Simulation summary

compound & system & method & deformation energy of the surface [eV] & deformation energy of the adsorbate [eV] & interaction energy of the deformed adsorbate and surface [eV] & nonlocal dispersion term of the adsorption energy [eV] & zero-point energy change on adsorption [eV] & highest harmonic wavenumber of the adsorbate [cm-1] \\
\hline
TiF$_{4}$ precursor or reactant on an unpassivated monoclinic HfO$_{2}$($\bar{1}$11) surface & coverage 0.76 × 10¹⁴ cm⁻², molecular state & r2SCAN+rVV10 & 2.86 & 3.20 & -9.17 & -0.44 & 0.05 & 752 \\